DFT results

La2Pt2In (P4/mbm, #127) | r²SCAN | bulk modulus 88 GPa
CBr2Se4 (Pna21, #33), +0.75% uniaxial strain along [010] | r²SCAN+D3(BJ) (remark: doubtful: it relaxed to a cell whose proportions differ from the given one's by over 8%) | hole mass (harmonic mean over directions) 2.876 m_e | energy relative to the unstrained cell 0.061 meV/atom | uniaxial stress, positive in tension 0.095 GPa
Fe4AlSi3 (P4/mmm), -2.4% biaxial strain in the (100) plane | GGA-PBEsol | reflectance at 589 nm 52.67 % | refractive index at 589 nm 3.444 | extinction coefficient at 589 nm 3.059 | refractive index at 193 nm 3.094 | extinction coefficient at 193 nm 1.823
SrCaIrPtSn4 (Amm2, #38), +1% biaxial strain in the (001) plane | HISS | density of states within about 0.2 eV of the Fermi level 0.292 states/eV per atom | energy relative to the unstrained cell 3.004 meV/atom | mean in-plane stress, positive in tension 1.957 GPa
PdFe (Pm-3m) | EAM (force field) (remark: not the ground state) | shear modulus (Hill average) 42.67 GPa | Young's modulus (Hill average) 118.1 GPa | elastic constant C11 186.7 GPa | elastic constant C12 162.0 GPa | elastic constant C44 91.28 GPa | Poisson's ratio (Hill average) 0.384
TlFeCl6 (R-3) | GGA-PBEsol | energy of formation -0.67 eV per atom
Cu2HgSiO4 (Pmn21, #31) | PBEsol+D3(BJ) (remark: doubtful: it includes the strain energy of another functional's geometry) | energy of formation -1.23 eV per atom
MnFe5Ni2 (Pmmm, #47) | MACE-MPA-0 (machine-learned potential) | energy of formation 0.03 eV per atom